Calculated properties

crystal & space group & case & functional & result \\
\hline
YB4 & P4/mbm & La substituting for Y, 1 in 8 & PBEsol & average DOS within approximately ±0.4 eV of the Fermi level 0.120 states/eV per atom \\
Zr2S & No. 194 & Sn-for-Zr substitution (Sn_Zr), on 1 of 16 sublattice sites & OFR2 & average DOS within approximately ±0.4 eV of the Fermi level 0.527 states/eV per atom \\
Au7In6Sn2 & No. 146 & Ge-for-Sn substitution (Ge_Sn) (10-fold site), on 1 of 4 sublattice sites & PBEsol & average DOS within approximately ±0.4 eV of the Fermi level 0.364 states/eV per atom \\
TaRhP & Pnma & Sb substituting for P, 1 in 8 & PBEsol & average DOS within approximately ±0.4 eV of the Fermi level 0.536 states/eV per atom \\
K2MoCl4Br2 & No. 12 & - & optPBE-vdW & average DOS within approximately ±0.4 eV of the Fermi level 0.412 states/eV per atom; spin polarization near E_F 99.69 %; largest local magnetic moment (spin contribution) 1.641 μB \\
BaAlGe & P63/mmc & - & r²SCAN & average DOS within approximately ±0.4 eV of the Fermi level 0.456 states/eV per atom \\
Pt2Au13 & P-1 & neutral Au vacancy (site 4 of 7), 30-atom cell & optPBE-vdW & average DOS within approximately ±0.4 eV of the Fermi level 0.328 states/eV per atom \\
ZrTiZn4 & No. 216 & neutral Zr monovacancy (V_Zr), 24 atoms per supercell & v2-sregTM & average DOS within approximately ±0.4 eV of the Fermi level 0.651 states/eV per atom; spin polarization near E_F -7.70 %; largest local magnetic moment (spin contribution) 0.934 μB \\
MgZnGaAl2 & No. 107 & In-for-Mg substitution (In_Mg), on 1 of 5 sublattice sites & r²SCAN & average DOS within approximately ±0.4 eV of the Fermi level 0.208 states/eV per atom \\
anti-CdI2-type Ti2O & No. 164 & W-for-Ti substitution (W_Ti), on 1 of 18 sublattice sites & PBEsol & average DOS within approximately ±0.4 eV of the Fermi level 0.475 states/eV per atom \\
TaMo4 & No. 139 & - & r²SCAN+rVV10 & average DOS within approximately ±0.4 eV of the Fermi level 0.443 states/eV per atom \\
Rh & - & Mn at a substitutional site (Mn_Rh), on 1 of 27 sublattice sites & PBEsol & average DOS within approximately ±0.4 eV of the Fermi level 1.306 states/eV per atom; spin polarization near E_F 4.67 %; net spin magnetic moment per cell 0.891 μB; largest local magnetic moment (spin contribution) 2.636 μB \\
Y4SiAs2Se & No. 119 & S-for-As substitution (S_As) (site 2 of 2), on 1 of 8 sublattice sites & mBEEF & average DOS within approximately ±0.4 eV of the Fermi level 0.158 states/eV per atom \\
La6PSb5 & No. 12 & - & r²SCAN+SOC & average DOS within approximately ±0.4 eV of the Fermi level 0.134 states/eV per atom \\
inverse Heusler Mn2CoGa & No. 216 & - & GAM & average DOS within approximately ±0.4 eV of the Fermi level 0.646 states/eV per atom; spin polarization near E_F -32.54 %; largest local magnetic moment (spin contribution) 3.432 μB \\
ZrMoSi & No. 62 & Au-for-Mo substitution (Au_Mo), 25% Au-doped & WC & average DOS within approximately ±0.4 eV of the Fermi level 0.559 states/eV per atom \\
Mg8Ru4AlIn3 & Imm2 & - & PBEsol & average DOS within approximately ±0.4 eV of the Fermi level 0.544 states/eV per atom; mixing enthalpy with respect to P63/mmc Mg2RuIn and P63/mmc Mg2RuAl 5.876 meV/atom \\
MoNiCuAl & No. 99 & Ag-for-Cu substitution (Ag_Cu), 25% Ag-doped & LDA & average DOS within approximately ±0.4 eV of the Fermi level 0.574 states/eV per atom \\
rock-salt ThC & No. 225 & O-for-C substitution (O_C), on 1 of 16 sublattice sites & HSE06 & average DOS within approximately ±0.4 eV of the Fermi level 0.244 states/eV per atom \\
YSb4Te7 & P-3m1 & neutral Sb interstitial, 36-atom cell & optB88-vdW & average DOS within approximately ±0.4 eV of the Fermi level 0.209 states/eV per atom \\
K3Ag2F7 & Ccce & neutral Ag vacancy, 24-atom cell & PBEsol & average DOS within approximately ±0.4 eV of the Fermi level 0.385 states/eV per atom \\
ZrCoGa2 & No. 63 & neutral interstitial N atom (N_i), 32 atoms per supercell & PBEsol & average DOS within approximately ±0.4 eV of the Fermi level 0.535 states/eV per atom \\
LiCa2Y3S6 & No. 12 & - & r²SCAN+SOC & average DOS within approximately ±0.4 eV of the Fermi level 0.296 states/eV per atom; mixing enthalpy with respect to R-3m CaYS2 and R-3m LiYS2 -5.780 meV/atom \\
SrMg5Y4 & No. 123 & La-for-Y substitution (La_Y) (next to 8 Mg and 6 Y), on 1 of 16 sublattice sites & HSE06 & average DOS within approximately ±0.4 eV of the Fermi level 0.799 states/eV per atom \\